First-principles data

AlMnRhTi [I4̄m2] by r2SCAN -> electrons per atom (filled shells, Al 3p) 2.7, band centre from the valence band top (filled shells, Al 3p) -3.31 eV
Sc6RhBi2 [P-62m] by r2SCAN -> electrons per atom (filled shells, Sc 3d) 1.8, band centre from the Fermi level (filled shells, Sc 3d) -1.67 eV, electrons per atom (filled shells, Rh 4d) 8.4, band centre from the Fermi level (filled shells, Rh 4d) -2.92 eV, electrons per atom (filled shells, Bi 6s) 1.7, band centre from the Fermi level (filled shells, Bi 6s) -11.64 eV
C₇H₃NO₄Pb [P2₁/c] by r2SCAN+rVV10 -> electrons per atom (filled shells, Pb 6s) 1.9, band centre from the valence band top (filled shells, Pb 6s) -4.99 eV, electrons per atom (filled shells, Pb 6p) 0.9, band centre from the valence band top (filled shells, Pb 6p) -3.52 eV, electrons per atom (filled shells, C 2p) 2.5, band centre from the valence band top (filled shells, C 2p) -5.40 eV
InMnS₄Sc [Imma] by r2SCAN -> electrons per atom (filled shells, Mn 3d) 5.3, band centre from the Fermi level (filled shells, Mn 3d) -2.93 eV, electrons per atom (filled shells, Sc 3d) 1.5, electrons per atom (filled shells, In 5s) 0.9, band centre from the Fermi level (filled shells, In 5s) -7.49 eV, electrons per atom (filled shells, In 5p) 1.5
CaCo2N2 [I4/mcm] by r2SCAN -> electrons per atom (filled shells, Co 3d) 7.6, band centre from the Fermi level (filled shells, Co 3d) -2.41 eV, electrons per atom (filled shells, N 2p) 4.3, band centre from the Fermi level (filled shells, N 2p) -5.75 eV
Fe₃GaPd₁₂ [P4/mmm] by r2SCAN -> electrons per atom (filled shells, Ga 4p) 2.0, band centre from the Fermi level (filled shells, Ga 4p) -3.89 eV
Rb5KAt6 [C2/m] by r2SCAN+rVV10 -> electrons per atom (filled shells, Rb 4p) 6.0, band centre from the valence band top (filled shells, Rb 4p) -9.81 eV, electrons per atom (filled shells, K 3p) 6.0, band centre from the valence band top (filled shells, K 3p) -12.66 eV, electrons per atom (filled shells, At 6p) 5.7, band centre from the valence band top (filled shells, At 6p) -0.52 eV
AgTi₂(PO₄)₃ (silver titanium phosphate) [R3̄c] by r2SCAN -> electrons per atom (filled shells, Ag 4d) 9.9, band centre from the valence band top (filled shells, Ag 4d) -0.95 eV, electrons per atom (filled shells, Ti 3d) 1.9, band centre from the valence band top (filled shells, Ti 3d) -4.80 eV, electrons per atom (filled shells, P 3p) 1.0, band centre from the valence band top (filled shells, P 3p) -6.02 eV
F₈Na₃Ti [Cmcm] by r2SCAN -> electrons per atom (filled shells, Ti 3d) 1.7, band centre from the valence band top (filled shells, Ti 3d) -2.87 eV, electrons per atom (filled shells, F 2p) 5.6, band centre from the valence band top (filled shells, F 2p) -1.49 eV
AsLa₂Rh₈ [Amm2] by r2SCAN -> electrons per atom (filled shells, La 5d) 2.0, band centre from the Fermi level (filled shells, La 5d) -2.50 eV, electrons per atom (filled shells, La 4f) 0.2, band centre from the Fermi level (filled shells, La 4f) -1.66 eV, electrons per atom (filled shells, Rh 4d) 8.2, band centre from the Fermi level (filled shells, Rh 4d) -2.41 eV
MoNi9Ga2 [P4/mmm] by r2SCAN -> electrons per atom (filled shells, Ga 4p) 2.5, band centre from the Fermi level (filled shells, Ga 4p) -4.39 eV
CaCr₂P₂ [I4/mmm] by r2SCAN -> electrons per atom (filled shells, Cr 3d) 5.2, band centre from the Fermi level (filled shells, Cr 3d) -2.22 eV, electrons per atom (filled shells, P 3p) 4.1, band centre from the Fermi level (filled shells, P 3p) -3.84 eV
GaMnSe₃ [C2/m] by r2SCAN+rVV10 -> electrons per atom (filled shells, Mn 3d) 5.3, band centre from the valence band top (filled shells, Mn 3d) -3.55 eV, electrons per atom (filled shells, Ga 4s) 1.0, band centre from the valence band top (filled shells, Ga 4s) -7.48 eV, electrons per atom (filled shells, Ga 4p) 1.8, electrons per atom (filled shells, Se 4p) 4.6
AgAuCa [C2/m] by r2SCAN -> electrons per atom (filled shells, Ag 4d) 9.9, band centre from the Fermi level (filled shells, Ag 4d) -4.91 eV, electrons per atom (filled shells, Au 5d) 9.8, band centre from the Fermi level (filled shells, Au 5d) -4.63 eV
Co₃Mg₂P [R3̄m] by r2SCAN -> electrons per atom (filled shells, Co 3d) 8.0, band centre from the Fermi level (filled shells, Co 3d) -1.90 eV, electrons per atom (filled shells, P 3p) 4.0, band centre from the Fermi level (filled shells, P 3p) -5.30 eV
C₁₁H₁₂Cl₃N₂O₂PS [P1̄] by r2SCAN+rVV10 -> electrons per atom (filled shells, Cl 3p) 5.1, band centre from the valence band top (filled shells, Cl 3p) -3.50 eV
BaGe₂Ni₄Sr [P6̄m2] by r2SCAN -> electrons per atom (filled shells, Ba 5p) 6.0, band centre from the Fermi level (filled shells, Ba 5p) -13.99 eV, electrons per atom (filled shells, Ni 3d) 9.0, band centre from the Fermi level (filled shells, Ni 3d) -1.84 eV, electrons per atom (filled shells, Ge 4s) 1.5, band centre from the Fermi level (filled shells, Ge 4s) -9.36 eV
Mo2Te3Se [P3m1] by r2SCAN+rVV10 -> electrons per atom (filled shells, Se 4p) 4.2, band centre from the valence band top (filled shells, Se 4p) -3.53 eV
FeNi₂Ti [P4/mmm] by r2SCAN -> electrons per atom (filled shells, Ti 3d) 3.0, band centre from the Fermi level (filled shells, Ti 3d) -2.72 eV, electrons per atom (filled shells, Fe 3d) 6.8, band centre from the Fermi level (filled shells, Fe 3d) -2.80 eV, electrons per atom (filled shells, Ni 3d) 8.8, band centre from the Fermi level (filled shells, Ni 3d) -2.53 eV
C₅H₈N₂O₃ [P2₁] by r2SCAN+rVV10 -> electrons per atom (filled shells, N 2p) 3.7, band centre from the valence band top (filled shells, N 2p) -5.11 eV
B19 AuTi [Pmma] by r2SCAN -> electrons per atom (filled shells, Ti 3d) 2.9, band centre from the Fermi level (filled shells, Ti 3d) -1.56 eV, electrons per atom (filled shells, Au 5d) 9.6, band centre from the Fermi level (filled shells, Au 5d) -5.15 eV
La2SnSi2 [Cmmm] by r2SCAN -> electrons per atom (filled shells, Sn 5p) 2.6, band centre from the Fermi level (filled shells, Sn 5p) -2.13 eV, electrons per atom (filled shells, Si 3p) 2.7, band centre from the Fermi level (filled shells, Si 3p) -3.29 eV
As₄Ni₄Ti₂Zr [Pm] by r2SCAN -> electrons per atom (filled shells, As 4s) 1.6, band centre from the Fermi level (filled shells, As 4s) -12.24 eV, electrons per atom (filled shells, As 4p) 3.8, band centre from the Fermi level (filled shells, As 4p) -4.46 eV
Ca₄MnN₄ [Pnma] by r2SCAN -> electrons per atom (filled shells, Mn 3d) 5.3, band centre from the valence band top (filled shells, Mn 3d) -3.23 eV, electrons per atom (filled shells, N 2p) 4.5, band centre from the valence band top (filled shells, N 2p) -2.53 eV